Simulation summary

- ZrNb2 [Fd-3m]: PET-OMat-S (machine-learned potential) lowest zone-centre optic mode frequency (negative when imaginary) 109.1 cm⁻¹
- AsIn4N3 [No. 215]: GFN1-xTB (tight binding) lowest zone-centre optic mode frequency (negative when imaginary) 47.55 cm⁻¹
- FeLaO6Sr2 [No. 148]: PET-OMat-S (machine-learned potential) lowest zone-centre optic mode frequency (negative when imaginary) 66.36 cm⁻¹
- B2 FeRh [No. 221], ε_biax = -4.5% in the (001) plane: PET-OMat-S (machine-learned potential) lowest zone-centre optic mode frequency (negative when imaginary) 186.3 cm⁻¹
- GaSb2Tl [No. 123]: GGA-PBEsol lowest zone-centre optic mode frequency (negative when imaginary) -30.24 cm⁻¹
- O4SbSc [No. 115]: GGA-PBEsol lowest zone-centre optic mode frequency (negative when imaginary) -141.5 cm⁻¹
- δ-H2Ti [No. 225]: GGA-PBE lowest zone-centre optic mode frequency (negative when imaginary) 1106 cm⁻¹
- Ni2PrSi3 [No. 191]: PET-OMat-S (machine-learned potential) lowest zone-centre optic mode frequency (negative when imaginary) 130.8 cm⁻¹
- RuIrGa2 [P4/mmm]: PET-OMat-S (machine-learned potential) lowest zone-centre optic mode frequency (negative when imaginary) 81.16 cm⁻¹
- PdRh [No. 123]: GGA-PBEsol lowest zone-centre optic mode frequency (negative when imaginary) 178.8 cm⁻¹
- O2Ti [No. 62], [100]–[001] shear strain: +0.75%: GFN1-xTB (tight binding) (remark: doubtful: it relaxed to a cell whose proportions differ from the given one's by over 8%) lowest zone-centre optic mode frequency (negative when imaginary) 16.69 cm⁻¹
- trigonal Te [P3121], +2% uniaxial strain along [11-20]: MACE-MPA-0+D3(BJ) (machine-learned potential) (remark: doubtful: it relaxed to a cell whose proportions differ from the given one's by over 8%) lowest zone-centre optic mode frequency (negative when imaginary) 66.05 cm⁻¹